Simulation summary

(100)-oriented BaO$_6$SrZr$_2$ surface (P4/mmm, no. 123) | r²SCAN | surface energy: 1.17 J/m²
Gd3Ni6Al2 (Im-3m), (100) surface | r²SCAN | surface energy: 1.59 J/m²
(111)-oriented Ir$_2$Mn surface (Cm, no. 8) | r²SCAN | surface energy: 2.39 J/m²
(001)-oriented AuCuMgSiTe$_4$ surface (I$\bar{4}$, no. 82) | r2SCAN+rVV10 | surface energy: 0.47 J/m²
(100)-oriented Dy$_2$O$_4$Sr surface (Fd$\bar{3}$m, no. 227) | r²SCAN (remark: may be polar) | surface energy: 1.52 J/m²
(0001)-oriented Al$_3$C$_3$Lu surface (P6$_3$/mmc, no. 194) | r²SCAN (remark: may be polar) | surface energy: 1.99 J/m²
YMgCo2Ni2 (Imm2), (112) surface | r²SCAN | surface energy: 1.87 J/m²
(10$\bar{1}$0)-oriented C$_3$GaHf$_4$ surface (P6$_3$/mmc, no. 194) | r²SCAN | surface energy: 2.12 J/m²
(110)-oriented AgCu$_4$Sr surface (Cmmm, no. 65) | r²SCAN | surface energy: 1.09 J/m²
Ba4Ge2Te5Se3 (P1), (101) surface | r2SCAN+rVV10 | surface energy: 0.37 J/m²
(110)-oriented HfSnTi$_2$ surface (Cmcm, no. 63) | r²SCAN | surface energy: 1.50 J/m²
Hf4CN (P-3m1), (0001) surface | r²SCAN | surface energy: 1.96 J/m²
(51$\bar{1}$)-oriented Ba$_2$FeO$_5$Tl surface (C2/c, no. 15) | r2SCAN+U | surface energy: 0.82 J/m²
ScSbTe (Pnma), (210) surface | r2SCAN+rVV10 | surface energy: 0.71 J/m²
(01$\bar{1}$2)-oriented Ba$_4$O$_6$Ru surface (R$\bar{3}$c, no. 167) | r²SCAN | surface energy: 0.85 J/m²
PbGeS2 (Pmc21), (100) surface | r2SCAN+rVV10 | surface energy: 0.51 J/m²
(110)-oriented FePd$_8$ surface (I4/mmm, no. 139) | r²SCAN | surface energy: 1.67 J/m²
(10$\bar{1}$1)-oriented AlNV$_2$ surface (P6$_3$/mmc, no. 194) | GGA-PBEsol | surface energy: 2.25 J/m²
(111)-oriented Be$_2$F$_7$LiNa$_2$ surface (P$\bar{4}$2$_1$m, no. 113) | r²SCAN | surface energy: 0.48 J/m²
(100)-oriented Er$_2$FeGe$_4$ surface (Amm2, no. 38) | r2SCAN+rVV10 | surface energy: 1.27 J/m²
(331)-oriented BPdRh surface (Fdd2, no. 43) | r²SCAN | surface energy: 1.98 J/m²
(013)-oriented Pd$_2$Zr surface (Immm, no. 71) | r2SCAN+rVV10 | surface energy: 2.13 J/m²
(101)-oriented SbSc$_2$Se surface (Pmmn, no. 59) | r²SCAN | surface energy: 0.86 J/m²
(010)-oriented Al$_{10}$LaRu$_2$ surface (Cmcm, no. 63) | r²SCAN | surface energy: 1.48 J/m²